Pb3Se2Te (P-3m1), +1.5% biaxial strain in the (0001) plane | GFN1-xTB (tight binding) (remark: without LO-TO splitting) | highest Γ-point phonon frequency 183 cm^-1